formula & space group & case & experiment & method & remark & result \\
\hline
MgNi4Sb & F-43m & - & - & r²SCAN & - & lattice parameter along the a axis 6.806 Å \\
BaMgAu2Ga & I-4m2 & In substituting for Au, 1 in 10 & - & optB86b-vdW & doubtful: it includes the strain energy of another functional's geometry & energy of substitution 0.76 eV \\
ZrOTe & P4/nmm, #129 & - & - & r2SCAN+D3(BJ) & - & V/N 19.8 Å3/atom \\
trigonal GeSb$_{4}$Te$_{7}$ & - & manganese-for-germanium substitution, 1 in 4 & GeSb4Te7 (amorphous): optical gap = 0.5 eV (film, optical transmission) & rev-vdW-DF2 & - & calculated largest spacing between adjacent energy levels near the Fermi level 0.201 eV; calculated ε(lowest unoccupied) − ε(highest occupied) 0.201 eV \\
Ge$_{2}$BiInTe$_{5}$ & P3m1, #156 & - & - & r2SCAN+rVV10 & - & lattice parameter along the a axis 4.232 Å; cell parameter along the c axis 17.54 Å \\
TaNbRu$_{4}$Co$_{2}$ & Pmm2, #25 & - & - & r2SCAN+rVV10 & - & D(E) averaged from about 0.4 eV below to about 0.4 eV above E$_{F}$ 1.026 states/eV per atom \\
AlGaTe$_{5}$ & Cmc2$_{1}$, #36 & - & - & GW (G0W0 from r2SCAN) & - & calculated band gap 1.39 eV \\
TiTa$_{2}$Ru$_{4}$Al (110) & P4/mmm, #123 & 8.7 Å film & - & r2SCAN+SOC & - & E$_{vac}$ − E$_{F}$ 4.62 eV \\
Ba$_{3}$Mg$_{4}$La & P4/mmm, #123 & - & - & HSEsol & - & D(E) averaged from about 0.2 eV below to about 0.2 eV above E$_{F}$ 0.692 states/eV per atom \\
RuCu$_{3}$Al$_{6}$ & P3m1, #156 & cadmium-for-aluminum substitution (site 1 of 6), 1 in 18 & - & r²SCAN & - & D(E) averaged from about 0.4 eV below to about 0.4 eV above E$_{F}$ 0.220 states/eV per atom \\
ScIr$_{2}$In & Fm-3m, #225 & tin-for-indium substitution, 1 in 8 & - & GGA-PBEsol & - & D(E) averaged from about 0.4 eV below to about 0.4 eV above E$_{F}$ 0.463 states/eV per atom \\
CaAu$_{2}$Si$_{2}$ (100) & I4/mmm, #139 & 10.8 Å film & - & HSE & - & E$_{vac}$ − E$_{F}$ 4.33 eV \\